DFT results

Q: What does r2SCAN ΔSCF on r2SCAN+rVV10 geometries give for an I atom (bonded to Si, and to Si and Co of the surface; one of 2 alike) of intact adsorbed SiI4 on bare CoSi₂(111) slab whose topmost trilayer is Si–Co–Si (0.91 nm⁻² coverage) (remark: not checked against measurements; at best metastable, as a reacted form is lower)?
A: The I 3d5/2 binding energy shift relative to I bonded to Si in gas-phase SiI₄ (work function of the adsorbate-free surface added) is -1.47 eV, the I 3d5/2 BE shift, initial-state part (adsorbate-free surface WF added, reference: I bonded to Si in gas-phase SiI₄) is 1.23 eV and the I 3d5/2 BE shift due to final-state effects, referenced to I bound to Si in SiI₄ vapor (WF of the adsorbate-free surface added to the BE) is -2.70 eV.

Task: estimate the PBEsol ΔSCF on r2SCAN+rVV10 geometries result for an I atom (bonded to Hf) of intact adsorbed HfI4 on a-Si₂N₂O terminated by NH₂ (1.7 nm⁻²), OH (3.4 nm⁻²) and NH (3.4 nm⁻²) (0.85 nm⁻² coverage) (remark: not checked against measurements; one small patch, and a learned potential made the glass; the surface is metastable, as it has a lower form; a bond of the surface opens).
Answer: I 3d5/2 XPS chemical shift referenced to the I atom bonded to Hf in the free HfI₄ molecule -3.14 eV

Q: What does PBEsol ΔSCF on r2SCAN+rVV10 geometries give for an I atom (bonded to Si, and to Si of the surface; one of 2 alike) of intact adsorbed SiH2I2 on clean (0001) surface of β-Si₃N₄ (0.67 nm⁻² coverage) (remark: not checked against measurements; the surface is metastable, as it has a lower form; at best metastable, as a reacted form is lower)?
A: The I 3d5/2 XPS chemical shift referenced to the I atom bonded to Si in the free SiH₂I₂ molecule is 0.30 eV.